DFT results

Cs₂PoOF₄ (space group Cmcm)
functional: r2SCAN
calculated direct gap Eg,dir with spin-orbit coupling included: 4.67 eV

CsAgNiCl6 (space group P312)
functional: r2SCAN+U+rVV10
total magnetic moment per atom: 0.00 Bohr magnetons per atom

Cs2NbNiS4 (space group Fddd)
functional: HSE06
calculated minimum vertical gap between the valence and conduction bands: 2.58 eV

FeS₂O₆ (space group P1̄)
functional: r2SCAN+U
average Fe Bader charge: 1.60 e
average S Bader charge: 3.28 e
average O Bader charge: -1.36 e

CuGaHfSe3 (space group Cmcm)
functional: r2SCAN shifted to the HSE06 gap
calculated absorption onset relative to the band gap: 0.16 eV
lowest photon energy with direct absorption coefficient α_dir ≥ 10 μm⁻¹: 2.42 eV
direct absorption coefficient at 589 nm: 6.2 per μm
limiting efficiency of a 0.5-micrometre-thick solar cell based on the direct absorption spectrum: 28.0 %

SbS₂ (space group C2/m)
functional: r2SCAN+rVV10
elastic stiffness C11: 68.7 GPa
elastic stiffness C12: 29.9 GPa
elastic stiffness C13: 12.7 GPa
elastic stiffness C22: 80.0 GPa
elastic stiffness C23: 15.8 GPa
elastic stiffness C33: 54.1 GPa

AlMnFrF₆ (space group Imma)
functional: r2SCAN+U
distance to the convex hull: 0.0 meV per atom
calculated density: 5.01 g/cc
formation energy with SOC: -3.448 eV atom⁻¹

YPdAg2 (space group I4/mmm)
functional: r2SCAN
electric field gradient Vzz at Y: 1.04 ×10²¹ V/m²
EFG asymmetry parameter η at the Y site: 0.00
electric field gradient Vzz at Pd: -14.5 ×10²¹ V/m²
EFG asymmetry parameter η at the Pd site: 0.00
absolute value of the nuclear quadrupole coupling constant of palladium: 232 MHz
highest nuclear quadrupole resonance frequency of palladium: 69.6 MHz